Calculated properties

With HSE06 hybrid DFT, we obtain for a threefold-coordinated Ge atom with one dangling bond and three Ge neighbours, near the interface between GeO₂ and Ge(001) (model no. 2) (0.2 Å into the Ge from interface 2, total charge 0, reaction: Ge• + H2 → Ge-H + H) (remark: one path at one site in one model; the released atom ends up bonded, not free; not checked against measurements) an energy of the initial state with respect to the neutral dangling bond plus free H₂ of 0.22 eV, a ΔETS vs. DB⁰ + H₂(g) of 1.66 eV, a ΔEFS vs. DB⁰ + H₂(g) of 0.35 eV and a reaction energy referenced to isolated reactants, with the products fully separated of 1.51 eV.

With HSE06 hybrid DFT, we obtain for a near-interface Ga dangling bond backed by three N, SiO₂ on the polar faces of Al₀.₂₅Ga₀.₇₅N (0.6 Å into the Al0.25Ga0.75N from interface 1, the metal face, (0001), of Al0.25Ga0.75N against SiO2, total charge 0, reaction: Ga• + H2 → Ga-H + H) (remark: one path at one site in one model; the H2 is bound to the site; the released atom ends up bonded, not free; not checked against measurements) an energy of the initial state with respect to the neutral dangling bond plus free H₂ of -0.21 eV, a ΔETS vs. DB⁰ + H₂(g) of 0.85 eV, a ΔEFS vs. DB⁰ + H₂(g) of -0.12 eV and a reaction energy referenced to isolated reactants, with the products fully separated of 1.21 eV.

With RPBE, we obtain for a Si dangling bond (backed by three O) near the interface of SiO2 on Si(001) under 1.5% biaxial tension (3.6 Å into the amorphous SiO2 from interface 2, total charge 0, reaction: Si• + H2 → Si-H + H) (remark: one path at one site in one model; the same calculation in HSE06 missed its lab check) an energy of the initial state with respect to the neutral dangling bond plus free H₂ of 0.09 eV, a ΔETS vs. DB⁰ + H₂(g) of 0.65 eV, a ΔEFS vs. DB⁰ + H₂(g) of 0.65 eV and a reaction energy referenced to isolated reactants, with the products fully separated of 0.52 eV.

Calculations on a C3≡Si• dangling bond near the SiO₂/4H-SiC(112̄0) interface (0.8 Å into the 4H-SiC from interface 1, total charge 0, reaction: Si• + H2 → Si-H + H) with RPBE (remark: one path at one site in one model; the same calculation in HSE06 missed its lab check) yield an energy of the initial state with respect to the neutral dangling bond plus free H₂ of 0.37 eV, a ΔETS vs. DB⁰ + H₂(g) of 1.15 eV and a reaction energy referenced to isolated reactants, with the products fully separated of 0.92 eV.

With RPBE, we obtain for an N dangling bond (backed by three Ga) near the interface of Al₂SiO₅ on GaN(0001) (1.1 Å into the GaN from interface 2, the N face, (000-1), of GaN against Al2SiO5, total charge 0, reaction: N• + H2 → N-H + H) (remark: one path at one site in one model; the start was held apart, and is no minimum; the released atom ends up bonded, not free; not checked against measurements) an energy of the initial state with respect to the neutral dangling bond plus free H₂ of 1.17 eV.

With r2SCAN meta-GGA, we obtain for a Si dangling bond (backed by three Si, a centre of the Pb family) near the interface of Si(110) with a SiO₂ interlayer beneath HfO₂ (0.7 Å into the Si from interface 1, the upper (110) face of Si against SiO2, total charge 0, reaction: Si• + H2 → Si-H + H) (remark: one path at one site in one model; the same calculation in HSE06 missed its lab check) an energy of the initial state with respect to the neutral dangling bond plus free H₂ of 0.17 eV and a reaction energy referenced to isolated reactants, with the products fully separated of 1.25 eV.

Calculations on a near-interface Si dangling bond backed by three Si, HfO₂ on Si(001) (0.6 Å into the Si from interface 1, the upper (001) face of Si against HfO2, total charge 0, reaction: Si• + H2 → Si-H + H) with HISS (remark: one path at one site in one model; the released atom ends up bonded, not free; the same calculation in HSE06 missed its lab check) yield an energy of the initial state with respect to the neutral dangling bond plus free H₂ of 0.31 eV, a ΔETS vs. DB⁰ + H₂(g) of 1.41 eV, a ΔEFS vs. DB⁰ + H₂(g) of 0.65 eV and a reaction energy referenced to isolated reactants, with the products fully separated of 1.16 eV.

With r2SCAN+rVV10, we obtain for a Si dangling bond (backed by three Si, a centre of the Pb family) near the interface of Si₂N₂O layer on Si(001) (0.8 Å into the Si from interface 1, total charge 0, reaction: Si• + H2 → Si-H + H) (remark: one path at one site in one model; the released atom ends up bonded, not free; an end point may not be fully relaxed; the path dips below its start; the same calculation in HSE06 missed its lab check) an energy of the initial state with respect to the neutral dangling bond plus free H₂ of 0.28 eV.

Calculations on an N dangling bond (backed by three Ga) near the interface of SiO2 on the polar faces of GaN (0.8 Å into the GaN from interface 2, the N face, (000-1), of GaN against SiO2, total charge 0, reaction: N• + H2 → N-H + H) with HSE06 hybrid DFT (remark: one path at one site in one model; not checked against measurements) yield an energy of the initial state with respect to the neutral dangling bond plus free H₂ of 0.01 eV, a ΔEFS vs. DB⁰ + H₂(g) of -0.46 eV and a reaction energy referenced to isolated reactants, with the products fully separated of -0.47 eV.

With r2SCAN meta-GGA, we obtain for Ge dangling bond back-bonded to two Ge and one O near the SiO₂/Ge(001) interface (0.6 Å into the Ge from interface 1, total charge 0, reaction: Ge• + H2 → Ge-H + H) (remark: one path at one site in one model; the released atom ends up bonded, not free; not checked against measurements) an energy of the initial state with respect to the neutral dangling bond plus free H₂ of 0.12 eV, a ΔETS vs. DB⁰ + H₂(g) of 0.94 eV and a reaction energy referenced to isolated reactants, with the products fully separated of 1.51 eV.

With r2SCAN+rVV10, we obtain for an N dangling bond (backed by two Si) near the interface of Si3N4 on the polar faces of GaN (5.2 Å into the amorphous Si3N4 from interface 1, the Ga face, (0001), of GaN against Si3N4, total charge 0, reaction: N• + H2 → N-H + H) (remark: one path at one site in one model; not checked against measurements) an energy of the initial state with respect to the neutral dangling bond plus free H₂ of 0.30 eV, a ΔETS vs. DB⁰ + H₂(g) of 0.89 eV, a ΔEFS vs. DB⁰ + H₂(g) of 0.17 eV and a reaction energy referenced to isolated reactants, with the products fully separated of 0.26 eV.

With LC-ωPBE, we obtain for a Ge dangling bond with two Ge and one Si back-bond near the SiO₂/Si₀.₂₅Ge₀.₇₅(001) interface, the Si₀.₂₅Ge₀.₇₅ relaxed (0.5 Å into the Si0.25Ge0.75 from interface 2, total charge 0, reaction: Ge• + H2 → Ge-H + H) (remark: one path at one site in one model; the released atom ends up bonded, not free; the same calculation in HSE06 missed its lab check) an energy of the initial state with respect to the neutral dangling bond plus free H₂ of 0.02 eV and a reaction energy referenced to isolated reactants, with the products fully separated of 1.19 eV.

With LC-ωPBE, we obtain for a Ga dangling bond back-bonded to three As atoms near the HfO₂/GaAs(110) interface (1.0 Å into the GaAs from interface 2, the lower (110) face of GaAs against HfO2, total charge 0, reaction: Ga• + H2 → Ga-H + H) (remark: one path at one site in one model; the released atom ends up bonded, not free; not checked against measurements) an energy of the initial state with respect to the neutral dangling bond plus free H₂ of 0.33 eV, a ΔETS vs. DB⁰ + H₂(g) of 1.18 eV, a ΔEFS vs. DB⁰ + H₂(g) of -0.05 eV and a reaction energy referenced to isolated reactants, with the products fully separated of 1.21 eV.

With HISS, we obtain for an Si2=N• dangling bond near the Si₃N₄/polar Al₀.₂₅Ga₀.₇₅N interfaces (4.8 Å into the amorphous Si3N4 from interface 2, the N face, (000-1), of Al0.25Ga0.75N against Si3N4, total charge 0, reaction: N• + H2 → N-H + H) (remark: one path at one site in one model; not checked against measurements) an energy of the initial state with respect to the neutral dangling bond plus free H₂ of 0.41 eV, a ΔETS vs. DB⁰ + H₂(g) of 0.58 eV, a ΔEFS vs. DB⁰ + H₂(g) of -0.04 eV and a reaction energy referenced to isolated reactants, with the products fully separated of -0.28 eV.

Calculations on a Si dangling bond (backed by two Si and one O) near the interface of SiO2 on Si0.75Ge0.25(001) strained to Si (0.7 Å into the Si0.75Ge0.25 from interface 2, total charge 0, reaction: Si• + H2 → Si-H + H) with r2SCAN meta-GGA (remark: one path at one site in one model; the released atom ends up bonded, not free; the same calculation in HSE06 missed its lab check) yield an energy of the initial state with respect to the neutral dangling bond plus free H₂ of 0.52 eV, a ΔETS vs. DB⁰ + H₂(g) of 0.95 eV, a ΔEFS vs. DB⁰ + H₂(g) of 0.47 eV and a reaction energy referenced to isolated reactants, with the products fully separated of 1.31 eV.

Calculations on a Ga dangling bond (backed by two Sb and one O) near the interface of Al2O3 on Ga-terminated GaSb(001) (0.2 Å into the GaSb from interface 1, the upper cation-terminated (001) face of GaSb against Al2O3, total charge 0, reaction: Ga• + H2 → Ga-H + H) with LC-ωPBE (remark: one path at one site in one model; the released atom ends up bonded, not free; not checked against measurements) yield an energy of the initial state with respect to the neutral dangling bond plus free H₂ of 0.24 eV, a ΔETS vs. DB⁰ + H₂(g) of 1.95 eV and a reaction energy referenced to isolated reactants, with the products fully separated of 1.31 eV.

With HISS, we obtain for a Ga dangling bond (backed by two As and one O) near the interface of Al2O3 on Ga-terminated GaAs(001) (0.8 Å into the GaAs from interface 1, the upper cation-terminated (001) face of GaAs against Al2O3, total charge 0, reaction: Ga• + H2 → Ga-H + H) (remark: one path at one site in one model; the released atom ends up bonded, not free; not checked against measurements) an energy of the initial state with respect to the neutral dangling bond plus free H₂ of 0.48 eV, a ΔETS vs. DB⁰ + H₂(g) of 1.27 eV, a ΔEFS vs. DB⁰ + H₂(g) of 0.22 eV and a reaction energy referenced to isolated reactants, with the products fully separated of 1.29 eV.

With r2SCAN meta-GGA, we obtain for Ge dangling bond back-bonded to two Ge and one O near the Al₂O₃/Ge(001) interface (0.3 Å into the Ge from interface 2, the lower (001) face of Ge against Al2O3, total charge 0, reaction: Ge• + H2 → Ge-H + H) (remark: one path at one site in one model; the released atom ends up bonded, not free; an end point may not be fully relaxed; the path dips below its start; not checked against measurements) an energy of the initial state with respect to the neutral dangling bond plus free H₂ of 0.31 eV.

Calculations on a silicon dangling bond backed by two Si and one Ge near the interface of SiO₂ on Si₀.₅Ge₀.₅(001) biaxially strained to Si (0.8 Å into the Si0.5Ge0.5 from interface 2, total charge 0, reaction: Si• + H2 → Si-H + H) with r2SCAN+rVV10 (remark: one path at one site in one model; the released atom ends up bonded, not free; the same calculation in HSE06 missed its lab check) yield an energy of the initial state with respect to the neutral dangling bond plus free H₂ of 0.17 eV, a ΔETS vs. DB⁰ + H₂(g) of 1.20 eV and a reaction energy referenced to isolated reactants, with the products fully separated of 1.24 eV.

Calculations on a Si dangling bond (backed by two Si and one Ge) near the interface of HfO2/SiO2 on Si0.75Ge0.25(001) strained to Si (0.4 Å into the Si0.75Ge0.25 from interface 1, the upper (001) face of Si0.75Ge0.25 against SiO2, total charge 0, reaction: Si• + H2 → Si-H + H) with RPBE (remark: one path at one site in one model; the released atom ends up bonded, not free; the same calculation in HSE06 missed its lab check) yield an energy of the initial state with respect to the neutral dangling bond plus free H₂ of 0.00 eV and a reaction energy referenced to isolated reactants, with the products fully separated of 1.26 eV.